Computed values

Calculations on monoclinic ordered Ga<sub>0.25</sub>Sc<sub>0.25</sub>Al<sub>0.25</sub>In<sub>0.25</sub>N (space group Cm, No. 8) with GLLB-SC (remark: doubtful) yield a hole mass (harmonic mean over directions) of 0.690 m_e.

Calculations on monoclinic ordered Ge<sub>1.5</sub>SnSi<sub>0.5</sub>N<sub>4</sub> (space group Pm, No. 6) (+3% strain applied along the [100] axis) with PBEsol+D3(BJ) (remark: doubtful) yield a hole mass (harmonic mean over directions) of 1.902 m_e.

Calculations on orthorhombic ordered Ga<sub>0.5</sub>Al<sub>0.5</sub>BN<sub>2</sub> (space group Amm2, No. 38) with r²SCAN yield a hole mass (harmonic mean over directions) of 0.617 m_e.

Calculations on monoclinic hafnium oxide (space group P2<sub>1</sub>/c, No. 14) with WC (remark: doubtful) yield a hole mass (harmonic mean over directions) of 2.552 m_e.

Calculations on hexagonal ordered YIn<sub>0.5</sub>Ga<sub>0.5</sub>O<sub>3</sub> (space group P-6m2, No. 187) (+1% strain applied along the [1-100] axis) with WC yield a hole mass (harmonic mean over directions) of 1.125 m_e.

Calculations on monoclinic ordered In<sub>0.625</sub>Ga<sub>0.375</sub>S (space group C2, No. 5) with GGA-PBE yield a hole mass (harmonic mean over directions) of 0.359 m_e.

Calculations on hexagonal WSSe (space group P-6m2, No. 187) with PBE+D3(BJ) yield a hole mass (harmonic mean over directions) of 0.703 m_e.

Calculations on monoclinic ordered Hf<sub>0.75</sub>Zr<sub>0.25</sub>O<sub>2</sub> (space group C2/m, No. 12) with LAK yield a hole mass (harmonic mean over directions) of 1.998 m_e.

With RPBE, we obtain for a sheet of GeTe (-3% biaxial strain in its plane) a hole mass (harmonic mean over directions) of 0.098 m_e, an energy relative to the unstrained cell of 13.27 meV/atom and a mean in-plane stress, positive in tension of -1.501 N/m.

Calculations on an isolated sheet of TiPt<sub>2</sub>S<sub>2</sub>Se<sub>4</sub> (uniaxial strain of -1% parallel to the shortest primitive vector) with r²SCAN yield a hole mass (harmonic mean over directions) of 0.319 m_e, an energy relative to the unstrained cell of 0.986 meV/atom and a uniaxial stress, positive in tension of -0.801 N/m.

Calculations on a sheet of Hf3Se5S (+0.8% biaxial strain in its plane) with GGA-PBE yield a hole mass (harmonic mean over directions) of 0.200 m_e, an energy relative to the unstrained cell of 0.885 meV/atom and a mean in-plane stress, positive in tension of 0.653 N/m.

Calculations on trigonal InGa<sub>2</sub>N<sub>3</sub> (space group P3m1, No. 156) (+2.4% strain along the [1-100] axis, no transverse cell relaxation) with GGA-PBEsol yield a hole mass (harmonic mean over directions) of 0.164 m_e, an energy relative to the unstrained cell of 6.204 meV/atom and a uniaxial stress, positive in tension of 6.543 GPa.

Calculations on rhombohedral ScGaAl<sub>2</sub>O<sub>6</sub> (space group R3, No. 146) with GGA-PBEsol (remark: doubtful) yield a hole mass (harmonic mean over directions) of 1.087 m_e.

Calculations on orthorhombic tridymite (silica) (space group C222<sub>1</sub>, No. 20) with LDA (remark: doubtful) yield a hole mass (harmonic mean over directions) of 2.241 m_e.

With GGA-PBEsol, we obtain for orthorhombic ordered BaZr<sub>0.5</sub>Ti<sub>0.5</sub>O<sub>3</sub> (space group Amm2, No. 38) (remark: doubtful) a hole mass (harmonic mean over directions) of 1.208 m_e.

Calculations on cubic SnTiO3 (space group Pm-3m) with r²SCAN yield a hole mass (harmonic mean over directions) of 0.370 m_e.

With r²SCAN+rVV10, we obtain for monoclinic ordered W<sub>0.25</sub>Mo<sub>0.75</sub>O<sub>3</sub> (space group Pm, No. 6) ((001) biaxial strain, ε = +1%) a hole mass (harmonic mean over directions) of 1.782 m_e.

With r²SCAN, we obtain for hexagonal Cs<sub>3</sub>AgS (space group P6<sub>3</sub>/mmc, No. 194) (remark: doubtful) a hole mass (harmonic mean over directions) of 3.501 m_e.

Calculations on CdMg3O4 (space group P-4m2) with LDA (remark: doubtful) yield a hole mass (harmonic mean over directions) of 1.114 m_e.

With GGA-PBE, we obtain for orthorhombic NaNS<sub>2</sub> (space group Imm2, No. 44) a hole mass (harmonic mean over directions) of 2.612 m_e.

Calculations on monoclinic ordered In<sub>0.75</sub>Ga<sub>0.25</sub>Se<sub>0.625</sub>S<sub>0.375</sub> (space group Pm, No. 6) with LDA yield a hole mass (harmonic mean over directions) of 0.154 m_e.

With GLLB-SC, we obtain for trigonal GeBi<sub>3</sub>SbTe<sub>7</sub> (space group P3m1, No. 156) ((0001) biaxial strain, ε = -2.25%) a hole mass (harmonic mean over directions) of 0.119 m_e.

Calculations on monoclinic YGaAl<sub>2</sub>N<sub>4</sub> (space group C2/m, No. 12) (+1% strain along the [100] axis, no transverse cell relaxation) with GGA-PBEsol yield a hole mass (harmonic mean over directions) of 0.454 m_e, an energy relative to the unstrained cell of 1.367 meV/atom and a uniaxial stress, positive in tension of 4.494 GPa.

Calculations on HfSiC2 (space group P63mc) with GGA-PBEsol yield a hole mass (harmonic mean over directions) of 0.379 m_e.